formula, space group, system, theory, remark, result, observed
Mg3BN3, P4/mmm, "P substituting for B, 1 in 8", r2SCAN meta-GGA, -, lattice constant a 3.088 Å; lattice constant c 7.822 Å; mean distance from the doped site to its 2 nearest neighbours 1.616 Å; change in volume per atom -0.067 %, -
cubic RbKNaSb, "F-43m, No. 216", "neutral vacancy on the sodium sublattice, calculated in a cell of 32 atoms", EV93, -, net spin moment of the cell 0.989 μB; largest spin moment on one atom 0.064 μB, -
BaPd3Ga2, P6/mmm, "neutral Ba vacancy, 36-atom cell, from the pure elements", r2SCAN+SOC, doubtful: it includes the strain energy of another functional's geometry, formation energy 2.2 eV, -
Sn3PtSSe7, P1, "Cl substituting for Se (site 7 of 7), 1 in 14", SG4, -, theoretical widest gap near the Fermi level 0.242 eV; theoretical gap between filled and empty levels 0.000 eV, -
Pb4SnSeTe4, R-3m, "(11-20) surface, 9.0 Å film", DFT-LDA, doubtful: it includes the strain energy of another functional's geometry, surface energy 0.4 J/m2, -
cubic K2SCl6, "Fm-3m, No. 225", "selenium on the chlorine site, 1/24 substitution", SCAN+rVV10, -, net spin moment of the cell 1 μB; largest spin moment on one atom 0.477 μB, -
ScRhAs, P-62m, "(10-10) surface, 17.0 Å film", r2SCAN meta-GGA, -, mean distance to the nearest neighbour 2.588 Å; distance between the film's outermost nuclei 15.92 Å; shortest distance between two atoms 2.479 Å, -
orthorhombic LaMn2SiN, "Cmcm, No. 63", "(100) surface plane, film thickness 7.6 Å", HSE06 hybrid DFT, not the ground state; doubtful: it includes the strain energy of another functional's geometry, surface energy 1.5 J/m2, -
monoclinic HgC4N2H4Br2, "C2/m, No. 12", "(100) surface plane, film thickness 11.9 Å", DFT-LDA, -, electron affinity 4.1 eV, -
rhombohedral LaY2ScIn4, "R-3m, No. 166", "neutral antisite indium on the yttrium sublattice, 32-atom host supercell, chemical potentials taken from the elemental phases", r2SCAN+SOC, -, formation energy 0.5 eV, -
B-tantalum pentoxide, -, "(001) surface plane, film thickness 8.1 Å", HSE06 hybrid DFT, -, electron affinity 5.0 eV, Ta2O5 (phase not stated): electron affinity 3.3 eV
trigonal La3Co2In4, "P3, No. 143", "zinc on the indium site (next to 3 In and 6 La), 1/12 substitution", HSE06 hybrid DFT, doubtful: the result may owe much to the strain of another method's geometry, density of states within about 0.4 eV of the Fermi level 0.540 states/eV per atom, -